At the DFT-PBEsol level, RuCo2PtSi8 in No. 10 shows a mean distance from the Pt site to its 8 nearest neighbours of 2.492 Å.